Calculated properties

epsilon-Cu3Sn (Pmmn, orthorhombic), under biaxial strain of +3.6% in the (001) plane; GGA-PBEsol; electronic DOS in a window of about ±0.2 eV centered on the Fermi energy: 0.252 states/eV per atom; mean in-plane normal stress in the tension-positive convention: 4.685 GPa
NbWCo4 (F-43m, cubic); GGA-PBEsol; electronic DOS in a window of about ±0.2 eV centered on the Fermi energy: 1.663 states/eV per atom; spin polarization ratio near the Fermi energy: -9.52 %; maximum site-projected spin moment: 0.255 Bohr magnetons
CuCo (R-3m), on the lattice of RhCo; vdW-DF-cx; electronic DOS in a window of about ±0.2 eV centered on the Fermi energy: 1.116 states/eV per atom; mean magnitude of the group velocity on the Fermi surface: 3.114 10⁵ m/s; spin polarization ratio near the Fermi energy: -69.59 %; maximum site-projected spin moment: 1.639 Bohr magnetons
trizinc diphosphide (Pn-3m, cubic); r²SCAN; electronic DOS in a window of about ±0.2 eV centered on the Fermi energy: 0.074 states/eV per atom
AuHg3 (Pm-3n, cubic); GGA-PBEsol (remark: doubtful); electronic DOS in a window of about ±0.2 eV centered on the Fermi energy: 0.309 states/eV per atom
Hf2TiWSi4 (Pmmm, orthorhombic), pressure: 12 GPa; WC; electronic DOS in a window of about ±0.2 eV centered on the Fermi energy: 0.522 states/eV per atom
platinum monogermanide (F-43m, cubic); GGA-PBE; electronic DOS in a window of about ±0.2 eV centered on the Fermi energy: 0.440 states/eV per atom; mean magnitude of the group velocity on the Fermi surface: 9.183 10⁵ m/s; elastic constant C11: 100.9 GPa; elastic constant C12: 99.64 GPa; elastic constant C44: -1.15 GPa
TiNb3C2N2 (P-6m2, hexagonal); GGA-PBE; electronic DOS in a window of about ±0.2 eV centered on the Fermi energy: 0.434 states/eV per atom; VRH shear modulus G: 123.7 GPa; polycrystalline Young's modulus (Hill): 324.9 GPa; elastic constant C11: 535.9 GPa; elastic constant C12: 172.7 GPa; elastic constant C13: 152.0 GPa